When the (110) surface plane of cubic BaF$_2$ (4.3 Å thick film) is calculated with r2SCAN, the calculated bandgap energy is 6.64 eV. Measurements on bulk BaF2 (cubic fluorite, Fm-3m) find a band gap of 11.0 eV.